Computed values

## GeBr2F2 [C2/c, no. 15]
HSE06 results
calculated energy gap: 4.84 eV

## CaBi4O9 [P2/c]
DD-r2SCANH with spin-orbit coupling results
calculated energy gap: 2.51 eV

## NaYMo2O8 [I-4]
an optimally tuned hybrid with spin-orbit coupling results
calculated energy gap: 5.28 eV

## SbSe [P-3m1, no. 164]
HSE06 results
calculated energy gap: 0.00 eV